Simulation summary

Compound, Symmetry, Method, Computed band gap Eg [eV], lab value
Al2Se3, Cmc21, DFT-r2SCAN, 3.03, "Al2Se3 (defect wurtzite, P63mc): band gap 3.1 eV (300 K)"